Calculated properties

We ran r2SCAN+D3(BJ)-ATM on HfZr3O8 (space group P1) (remark: doubtful) and found that its mean electron effective mass is 1.98 electron masses. When ordered VTe0.5Se1.5 (space group No. 164) is calculated with HSE06+D3(BJ) (remark: doubtful: the cell and its end members may not have kept one structure), the energy of mixing from VTe2 and VSe2 in the P-3m1 structure is -9.582 meV/atom. We ran DFT (PBEsol) on AuBO2 (space group No. 122) and found that its volume is 9.4 Å³ per atom. We ran DFT (PBEsol) on Ag2LaSe6Sr2Y (space group No. 8) and found that its volume is 26.0 Å³ per atom.